{"compound": "arsenic triselenide", "space_group": "P-3m1", "system": "P = 2 GPa", "method": "HSE06+D3", "change in volume [%]": -5.207}
{"compound": "Pd2AuZn3", "space_group": "P4/mmm", "system": "at 5 GPa", "method": "r2SCAN", "change in volume [%]": -3.044}
{"compound": "wurtzite SiGe", "system": "P = 6 GPa", "method": "r2SCAN", "change in volume [%]": -5.998}
{"compound": "AlZnPdRh", "space_group": "P4mm", "system": "P = 6 GPa", "method": "r2SCAN", "change in volume [%]": -2.997}
{"compound": "SnIn2CaO6", "space_group": "R3", "system": "P = 9 GPa", "method": "HSE06", "change in volume [%]": -5.016}
{"compound": "AlBN2", "space_group": "P-4m2", "system": "P = 7.5 GPa", "method": "r2SCAN", "change in volume [%]": -2.534}
{"compound": "GaAl2N3", "space_group": "P63mc", "system": "at 12 GPa", "method": "r2SCAN", "change in volume [%]": -5.082}
{"compound": "AlB2N3", "space_group": "P3m1", "system": "P = 3 GPa", "method": "r2SCAN", "change in volume [%]": -0.997}
{"compound": "MnLa2O4", "space_group": "I4/mmm", "system": "P = 16 GPa", "method": "HSE06", "change in volume [%]": -9.071}
{"compound": "InSn", "space_group": "P4/mmm", "system": "at 2 GPa", "method": "PBEsol", "change in volume [%]": -3.598}
{"compound": "InAl3P3Bi", "space_group": "P3m1", "system": "at 3 GPa", "method": "r2SCAN", "change in volume [%]": -3.953}
{"compound": "PbCa4Te5", "space_group": "I4/mmm", "system": "P = 2 GPa", "method": "r2SCAN", "change in volume [%]": -4.393}
{"compound": "Zn3Cd2S2Te3", "space_group": "R3m", "system": "P = 1.5 GPa", "method": "HSE06", "change in volume [%]": -2.757}
{"compound": "CrBaF6", "space_group": "R-3m", "system": "P = 12 GPa", "method": "r2SCAN", "change in volume [%]": -12.54}
{"compound": "GeSiC2", "space_group": "R3m", "system": "P = 10 GPa", "method": "r2SCAN", "change in volume [%]": -4.747}
{"compound": "α-krypton difluoride", "system": "P = 4 GPa", "method": "HSE06+D3", "change in volume [%]": -19.79}
{"compound": "ZnHgMg2S4", "space_group": "P3m1", "system": "P = 2 GPa", "method": "r2SCAN", "change in volume [%]": -2.955}
{"compound": "Zr3S4Te2", "space_group": "P-3m1", "system": "P = 3 GPa", "method": "r2SCAN+rVV10", "change in volume [%]": -7.271}
{"compound": "SnMg2SiN4", "space_group": "I-42m", "system": "P = 8 GPa", "method": "r2SCAN", "change in volume [%]": -4.353}
{"compound": "AlLuY2O", "space_group": "P4/mmm", "system": "P = 5 GPa", "method": "r2SCAN", "change in volume [%]": -4.938}
{"compound": "Al3InP2As2", "space_group": "R3m", "system": "P = 6 GPa", "method": "r2SCAN", "change in volume [%]": -6.527}
{"compound": "CdTl4P4S", "space_group": "R3m", "system": "at 0.5 GPa", "method": "r2SCAN", "change in volume [%]": -0.881}
{"compound": "CaCd2ZnSe4", "space_group": "R3m", "system": "at 4 GPa", "method": "HSE06", "change in volume [%]": -7.137}
{"compound": "GdCuO2", "space_group": "P63/mmc", "system": "at 4.5 GPa", "method": "PBEsol", "change in volume [%]": -3.435}